Formula, Symmetry, Theory, Mean atomic volume [A^3/atom]
rhombohedral BiNi7S16, R-3, r²SCAN, 16.6
trigonal AlF6LiMg, P321, r²SCAN, 10.0
tetragonal Be3Te4Zn, I-42m, HSE06, 23.9
monoclinic Ag2CdGeSe2Te2, C2, r²SCAN, 29.3